Crystal & Space group & Theory & Bulk modulus B0 [GPa] \\
\hline
BiIn2Sb & P-4m2 & GGA-PBEsol & 39 \\